compound & space group & functional & remark & formation energy [eV per atom] \\
\hline
In5Sb2PS3 & Pmm2 & DFT (r2SCAN) & - & -0.42 \\
scandium manganese germanide (Sc2Mn3Ge) & P63/mmc & MACE-MPA-0 (machine-learned potential) & - & -0.38 \\
intermetallic Pt4CuAg3Bi8 & P-3m1 & DFT (r2SCAN) & - & -0.13 \\
HfTi2Ga2 & P4/mbm & OFR2 & doubtful: it includes the strain energy of another functional's geometry & -0.45 \\
intermetallic Ni3Cu2Ga & P-3m1 & DFT (r2SCAN) & - & -0.14 \\
Ga4P2SbAs & Pm & DFT (r2SCAN) & - & -0.38 \\
Ca2ZrSnPN3 & Pm & hybrid DFT (HSE06) & doubtful: it includes the strain energy of another functional's geometry & -0.80 \\
yttrium scandium gallium nitride (Y2Sc3GaN6) & C2/m & hybrid DFT (HSE06) & - & -1.57 \\
ZrTiGeSi3 & C2 & DFT-LDA & doubtful: it includes the strain energy of another functional's geometry & -0.59 \\
titanium gallium oxide (Ti6Ga2O) & Fm-3m & optB86b-vdW & doubtful: it includes the strain energy of another functional's geometry & -0.95 \\
Sc8Sn3GeSe4 & R-3m & r2SCAN-L & doubtful: it includes the strain energy of another functional's geometry & -1.17 \\
Zn3Hg2Se2Te3 & Cm & hybrid DFT (HSE06) & - & -0.52 \\
In6P4SbAs & Pm & DFT (PBEsol) & - & -0.16 \\
HfSbS4 & C2/m & rev-vdW-DF2 & doubtful: it includes the strain energy of another functional's geometry & -0.97 \\
tantalum niobium vanadium nitride (Ta3Nb2VN3) & Cm & MS2 & doubtful: it includes the strain energy of another functional's geometry & -0.96 \\
indium sulfide (In2S5) & C2/m & PET-MAD-S 1.6+D3(BJ) (machine-learned potential) & - & -0.44 \\